First-principles data

beta-Ga2O3 in C2/m, C on O's site, on the 4i site with 3 Ga neighbours at a mean 1.87 Å by r²SCAN => distance from the C atom to its nearest neighbour, O (charge +1) 1.44 Å, displacement of the C atom from the lattice site (charge +1) 0.73 Å, distance from the C atom to its nearest neighbour, O (charge 0) 1.57 Å, displacement of the C atom from the lattice site (charge 0) 0.60 Å, distance from the C atom to its nearest neighbour, Ga (charge -1) 1.87 Å, displacement of the C atom from the lattice site (charge -1) 0.07 Å
monoclinic HfO<sub>2</sub>, carbon incorporated on the hafnium sublattice (CHf) by DD-RSH-CAM (remark: this charge state isn't settled) => distance from the C atom to its nearest neighbour, O (charge +4) 1.23 Å, displacement of the C atom from the lattice site (charge +4) 0.71 Å, distance from the C atom to its nearest neighbour, O (charge +3) 1.26 Å, displacement of the C atom from the lattice site (charge +3) 1.37 Å, distance from the C atom to its nearest neighbour, O (charge +1) 1.26 Å, displacement of the C atom from the lattice site (charge +1) 1.32 Å
ordered Hf<sub>0.5</sub>Zr<sub>0.5</sub>O<sub>2</sub> in Cmmm, carbon incorporated on the zirconium sublattice (CZr) by r²SCAN => distance from the C atom to its nearest neighbour, O (charge +4) 1.30 Å, displacement of the C atom from the lattice site (charge +4) 1.21 Å, distance from the C atom to its nearest neighbour, O (charge +1) 1.30 Å, displacement of the C atom from the lattice site (charge +1) 1.23 Å, distance from the C atom to its nearest neighbour, O (charge -2) 1.20 Å, displacement of the C atom from the lattice site (charge -2) 0.71 Å
Pb<sub>2</sub>ZrTiO<sub>6</sub> in R3m, carbon incorporated on the oxygen sublattice (CO), on the 9b site with 1 Zr + 1 Ti + 1 Pb neighbours at a mean 2.19 Å by HSE => distance from the C atom to its nearest neighbour, O (charge +6) 1.27 Å, displacement of the C atom from the lattice site (charge +6) 2.12 Å, distance from the C atom to its nearest neighbour, O (charge +4) 1.26 Å, displacement of the C atom from the lattice site (charge +4) 1.27 Å, distance from the C atom to its nearest neighbour, Ti (charge -2) 1.97 Å, displacement of the C atom from the lattice site (charge -2) 0.10 Å
quartz-type GeO<sub>2</sub>, carbon incorporated on the germanium sublattice (CGe) by r²SCAN => distance from the C atom to its nearest neighbour, O (charge 0) 1.39 Å, displacement of the C atom from the lattice site (charge 0) 0.12 Å
rhombohedral BaTiO<sub>3</sub> in R3m, carbon interstitial defect (C<sub>i</sub>) by DD-RSH-CAM => distance from the C atom to its nearest neighbour, O (charge +4) 1.26 Å, distance from the C atom to its nearest neighbour, O (charge +2) 1.26 Å, distance from the C atom to its nearest neighbour, O (charge -1) 1.29 Å, distance from the C atom to its nearest neighbour, O (charge -2) 1.32 Å
rutile SnO<sub>2</sub>, carbon interstitial defect (C<sub>i</sub>) by HSE (remark: this charge state isn't settled) => distance from the C atom to its nearest neighbour, O (charge +4) 1.29 Å, distance from the C atom to its nearest neighbour, O (charge +2) 1.41 Å
alpha-SnO, carbon interstitial defect (C<sub>i</sub>) by DD-RSH-CAM (remark: this charge state isn't settled) => distance from the C atom to its nearest neighbour, O (charge +2) 1.26 Å, distance from the C atom to its nearest neighbour, Sn (charge -2) 2.07 Å
monoclinic ZrO2 in P21/c, C on Zr's site by DD-RSH-CAM (remark: this charge state isn't settled) => distance from the C atom to its nearest neighbour, O (charge +4) 1.26 Å, displacement of the C atom from the lattice site (charge +4) 1.30 Å, distance from the C atom to its nearest neighbour, O (charge +1) 1.26 Å, displacement of the C atom from the lattice site (charge +1) 1.36 Å, distance from the C atom to its nearest neighbour, O (charge 0) 1.26 Å, displacement of the C atom from the lattice site (charge 0) 1.34 Å
low quartz (SiO<sub>2</sub>), carbon interstitial defect (C<sub>i</sub>) by HSE => distance from the C atom to its nearest neighbour, O (charge +4) 1.27 Å, distance from the C atom to its nearest neighbour, O (charge +2) 1.11 Å, distance from the C atom to its nearest neighbour, O (charge -1) 1.32 Å, distance from the C atom to its nearest neighbour, O (charge -2) 1.42 Å
bixbyite Dy2O3, C on Dy's site, on the 24d site with 6 O neighbours at a mean 2.28 Å by DD-RSH-CAM => distance from the C atom to its nearest neighbour, O (charge +1) 1.26 Å, displacement of the C atom from the lattice site (charge +1) 1.19 Å, distance from the C atom to its nearest neighbour, O (charge -1) 1.29 Å, displacement of the C atom from the lattice site (charge -1) 1.73 Å, distance from the C atom to its nearest neighbour, O (charge -3) 1.47 Å, displacement of the C atom from the lattice site (charge -3) 2.22 Å
anatase (TiO<sub>2</sub>), carbon incorporated on the oxygen sublattice (CO) by r²SCAN => distance from the C atom to its nearest neighbour, O (charge +6) 1.26 Å, displacement of the C atom from the lattice site (charge +6) 2.32 Å, distance from the C atom to its nearest neighbour, O (charge +4) 1.29 Å, displacement of the C atom from the lattice site (charge +4) 1.26 Å